gas-phase reaction of RuCl4 with HI giving the oxidative-addition product RuHCl4I
functional: ωB97X-D3(BJ)
reacting I-H bond distance in reactant 2: 1.61 Å
Mayer bond order of the second reactant's reacting iodine–hydrogen bond: 0.99
Hirshfeld (stockholder) charge of iodine in the second reactant: -0.06 e